Calculated properties

chalcopyrite LiGaTe2 / DFT (r2SCAN) / no 2.547 / n (E ∥ c) 2.648
CaAlSiH [P3m1], electrons / r2SCAN + spin-orbit coupling (remark: The undoped crystal's own electrons and holes change the coefficient by 10 μV/K or more up to 10¹⁸ per cm³ at 600 K and up to 10¹⁹ at 900 K, and the second set's often at heavier doping and lower temperature too. Those values hang on the gap, and on giving electrons and holes the same relaxation time. r2SCAN usually makes a gap too narrow. HSE06 gives these bands a gap of 0.89 eV) / Seebeck coefficient S at T = 900 K and doping concentration 1e+18 cm⁻³ -286 μV/K / Seebeck coefficient S at T = 900 K and doping concentration 1e+19 cm⁻³ -445 μV/K / Seebeck coefficient S at T = 900 K and doping concentration 1e+20 cm⁻³ -270 μV/K / Seebeck coefficient S at T = 900 K and doping concentration 1e+21 cm⁻³ -99 μV/K
Heusler YPd2Bi, CB electrons / HSE06 + spin-orbit coupling / peak relaxation-time-normalized power factor at 300 K 5.9 ×10¹⁰ W/(m K² s) / peak relaxation-time-normalized power factor at 600 K 12 ×10¹⁰ W/(m K² s) / peak relaxation-time-normalized power factor at 900 K 12 ×10¹⁰ W/(m K² s)
Ni2WSe4 [No. 121], absolute temperature 600 K / r2SCAN+rVV10 / κph 1.6 W/m·K / κ_lat without phonon-isotope scattering 1.7 W/m·K / lattice contribution to the thermal conductivity with 100 nm grains 1.3 W/m·K / lattice contribution to the thermal diffusivity 0.91 mm²/s / isochoric heat capacity per unit volume 1.80 MJ/(m³ K) / heat-capacity-weighted phonon–phonon linewidth in per cent of frequency 3.4
K3Mn2F7 [No. 139] / r2SCAN+U / cell volume per atom 15.7 Å^3/atom
SnTe2S6 [No. 12], CB electrons / HSE06 + spin-orbit coupling / Seebeck coefficient S at T = 900 K and doping concentration 1e+18 cm⁻³ -556 μV/K / Seebeck coefficient S at T = 900 K and doping concentration 1e+19 cm⁻³ -376 μV/K / Seebeck coefficient S at T = 900 K and doping concentration 1e+20 cm⁻³ -204 μV/K / Seebeck coefficient S at T = 900 K and doping concentration 1e+21 cm⁻³ -90 μV/K
MgPtZn2 [No. 139] / DFT (r2SCAN) / a-axis plasma energy 7.3 eV / Drude plasma energy ħω_p in the c direction 5.4 eV
Ca3As2P [No. 189] / r2SCAN+rVV10 / vibrational Helmholtz free energy at 50 K 33 meV atom⁻¹ / vibrational Helmholtz free energy at 100 K 30 meV atom⁻¹ / vibrational Helmholtz free energy at 200 K 13 meV atom⁻¹ / vibrational Helmholtz free energy at 298 K -15 meV atom⁻¹ / vibrational Helmholtz free energy at 600 K -143 meV atom⁻¹ / vibrational Helmholtz free energy at 1000 K -371 meV atom⁻¹